Simulation summary

compound, space group, case, theory, result
V-Ni-Ir-Pt compound VNiIrPt, "Pmmm, #47", -, DFT (PBEsol), ΔHf -0.38 eV per atom
8H-silicon carbide, "P63mc, #186", "+3% uniaxial strain along [1-100], other dimensions held", DFT-LDA, E_strain 13.08 meV atom⁻¹; axial stress under uniaxial loading (tensile positive) 14.42 GPa
LiCNS, "R3m, #160", -, rev-vdW-DF2, compression modulus 17 GPa
Mg3Al3Sb3SO2, "Cm, #8", -, r2SCAN meta-GGA, density 3.620 g/cm3; mean nearest-neighbour distance 2.175 Å; unit cell dimension a 7.006 Å; cell length b 12.14 Å; c lattice constant 6.692 Å; interaxial angle β in the conventional cell 109.9 degrees